Calculated properties

InGaAl4Sb4P2 (Cm) was studied in DFT (r2SCAN), where its harmonic average of the effective mass of holes over crystal directions equals 0.173 m_e. Within vdW-DF-C09, PCl2 (P-1, triclinic) is found to have a harmonic average of the effective mass of holes over crystal directions of 1.137 m_e, a G_H of 9.14 GPa, an E_VRH of 22.71 GPa and a ν_VRH of 0.243. Within DFT-PBEsol, SiO2 (silicon(IV) oxide) (Ama2, orthorhombic) is found to have a harmonic average of the effective mass of holes over crystal directions of 4.111 m_e and a 50th-percentile optical transition energy of 12.83 eV. ordered Mg0.5Zn0.5O (Cm, monoclinic) was studied in DFT (r2SCAN) (remark: doubtful), where its harmonic average of the effective mass of holes over crystal directions equals 1.038 m_e. Within mTASK, GaBr2 (digallium tetrabromide) (Cm, monoclinic) (with the lattice vectors of GaI2) is found to have a harmonic average of the effective mass of holes over crystal directions of 2.328 m_e. Li9BiSb2 (Immm) (-1.5% biaxial strain in the (001) plane) was studied in DFT-PBEsol, where its harmonic average of the effective mass of holes over crystal directions equals 0.251 m_e, its strain energy per atom equals 2.290 meV per atom and its ⟨σ_∥⟩ (tension positive) equals -1.445 GPa. Within TASK, AgBC4N4 (silver tetracyanoborate) (P-43m, cubic) (6 GPa) (remark: doubtful) is found to have a harmonic average of the effective mass of holes over crystal directions of 3.384 m_e. ilmenite-type lithium metaniobate (R-3, rhombohedral) (+1.5% [1-100] uniaxial strain) was studied in DFT-PBEsol (remark: doubtful), where its harmonic average of the effective mass of holes over crystal directions equals 1.732 m_e. CsCdBiBr6 (P312) was studied in DFT (LDA), where its harmonic average of the effective mass of holes over crystal directions equals 2.989 m_e. Within rVV10, C5H12O4 (I-4, tetragonal) (4 GPa) is found to have a harmonic average of the effective mass of holes over crystal directions of 2.183 m_e. Ba2Ca4TiO8 (I4/mmm) was studied in DFT (r2SCAN) (remark: doubtful), where its harmonic average of the effective mass of holes over crystal directions equals 0.844 m_e. the lead niobium iridium oxide Pb2NbIrO6 (Fm-3m, cubic) was studied in DFT (r2SCAN) (remark: doubtful), where its harmonic average of the effective mass of holes over crystal directions equals 1.645 m_e. CO2 (carbon dioxide) (P42/mnm, tetragonal) (2 GPa) was studied in GLLB-SC (remark: doubtful), where its harmonic average of the effective mass of holes over crystal directions equals 2.895 m_e. C16H10ZnN4O2 (P-1, triclinic) (4 GPa) was studied in rVV10, where its harmonic average of the effective mass of holes over crystal directions equals 1.779 m_e. Within EV93, C18H8B2N4O4 (P-1, triclinic) (2 GPa) (remark: doubtful) is found to have a harmonic average of the effective mass of holes over crystal directions of 0.993 m_e. Within MS1, Cd2GeSe4 (I-42m) is found to have a harmonic average of the effective mass of holes over crystal directions of 0.786 m_e.